When the first TS in the In-P bond-breaking reaction of OH⁻(aq) with the InP model cluster In(OH)₂(H₂O)-PH₂ (6 further explicit waters, etchant at 1 mol/L, hydrolysis; at this point: In-P breaks) is calculated with B3LYP-D4/C-PCM, the distance between the central In and the leaving P is 3.410 Å and the imaginary frequency magnitude is 71 cm^-1.